Compound; System; Theory; Remark; Bader charge of Cu (ground state) [e]; Bader charge of Cu (with the core hole, counting its charge) [e]
clean (100) surface of copper; "surface Cu atom (bonded to 8 Cu, and to N of the adsorbate; 0.1 Å above the adsorbate-free surface's top heavy atom) beside reacted N2O (split into N2 (on Cu) and O (on Cu)), adsorbed at a surface density of 0.99 × 10¹⁴ per cm²"; r²SCAN on r²SCAN+rVV10 geometries; other products may be lower; 0.19; 0.65